Calculated properties

compound, system, theory, remark, thermodynamically stable charge state with E_F at the valence band maximum of amorphous InGaZnO4 [e], equilibrium charge state at E_F = E_C in a-InGaZnO4 [e]
"substitutional Zn on the Si site near the a-SiO2/a-InGaZnO4 interface, model 2", "0.9 Å deep in the a-SiO2 layer measured from interface 2, bonded to 4 O", TASK, one site in one model; shallow levels aren't counted; includes a wider rearrangement of the stack, -1, -2